Calculated properties

According to DFT-r2SCAN, Si-doped Cu Σ5 (210)[001] symmetric tilt grain boundary (fcc) (one segregated atom for every 0.86 nm² of boundary) (remark: only its sign was checked against measurements) has a free-surface minus interface segregation energy per solute atom (Rice-Wang, negative = embrittling), with the most stable site on either fracture surface of -0.10 eV and a change in the Griffith work of interfacial separation due to the solute (most stable site on either fracture surface) of -0.02 J m⁻².
At the RPBE level, Mn at the coincidence interface of Ru(0001) with N-terminated TiN(111) (one solute atom per 1.01 nm², matched at 16:13 surface cells, rotated by 13.9°, TiN strained by 0.3% and 0.3%) (remark: the same calculation in r2SCAN missed its lab check; an idealized interface, with no sites tried inside the TiN) shows an effect of solute on work of separation, per solute atom, Rice-Wang (positive = cohesion-enhancing, negative = embrittling), Ru-side fracture surface carrying the solute of 0.47 eV.
According to DFT-r2SCAN, Al-doped Ir Σ5 (310)[001] symmetric tilt grain boundary (fcc) (one segregated atom for every 0.94 nm² of boundary) (remark: only its sign was checked against measurements) has a change in Griffith work of interfacial separation per solute atom (Rice-Wang, negative if embrittling), solute kept at the site where cleavage finds it of 0.15 eV and a change in ideal work of separation per area, solute remaining where cleavage leaves it of 0.03 J m⁻².
According to DFT-r2SCAN, F at the Rh(111)/3C-SiC(111) coincidence interface with Si-terminated SiC (0.75 nm² of interface per solute atom, surface cell ratio 4:3, relative rotation 30°, residual SiC strain 0.7% / 0.7%) (remark: this method missed its lab check; an idealized interface, with no sites tried inside the SiC; the conductor would break within itself first) has an effect of solute on work of separation, per solute atom, Rice-Wang (positive = cohesion-enhancing, negative = embrittling), Rh-side fracture surface carrying the solute of -1.42 eV and a solute-induced change in work of separation, with the solute on the Rh side after fracture of -0.30 J m⁻².
According to RPBE, Cl at the coincidence interface of Cu(111) with N-terminated wurtzite AlN(000-1) (one solute atom per 0.72 nm², matched at 13:9 surface cells, rotated by 13.9°, AlN strained by -2.2% and -2.2%) (remark: the same calculation in r2SCAN missed its lab check; an idealized interface, with no sites tried inside the AlN; the fracture surfaces are metastable; the conductor would break within itself first; includes a transfer of charge that parted faces wouldn't have) has a Δ(2γ_int) per solute atom in the Rice-Wang model, solute on the AlN fracture surface (negative = embrittling) of -1.69 eV.
According to RPBE, S substituting for Ru at the Σ7 (321)[-111] symmetric tilt grain boundary in CsCl-type RuAl (one solute atom per 1.00 nm²) (remark: not checked against measurements) has a free-surface minus interface segregation energy per solute atom (Rice-Wang, negative = embrittling), with the most stable site on either fracture surface of -2.01 eV.
At the DFT-PBEsol level, O at the coincidence-site-lattice interface Cu(111)/bcc Ta(110) (0.78 nm² of interface per solute atom, supercell with 14:10 surface cells, rotation angle 10.2°, in-plane strains in Ta of 3.1% and -2.7%) (remark: the same calculation in r2SCAN missed its lab check; an idealized interface, with no sites tried inside the Ta; the conductor would break within itself first) shows an effect of solute on work of separation, per solute atom, Rice-Wang (positive = cohesion-enhancing, negative = embrittling), Cu-side fracture surface carrying the solute of 2.30 eV.
According to RPBE, Sb substituting for Si at the coincidence interface of tetragonal WSi2(110) with Si-terminated 3C-SiC(111) (0.71 nm² of interface per solute atom, surface cell ratio 4:9, relative rotation 0.2°, residual SiC strain -1.7% / -2.5%) (remark: the same calculation in r2SCAN missed its lab check; an idealized interface, with no sites tried inside the SiC) has a Δ(2γ_int) per solute atom in the Rice-Wang model, solute on the WSi2 fracture surface (negative = embrittling) of -1.46 eV.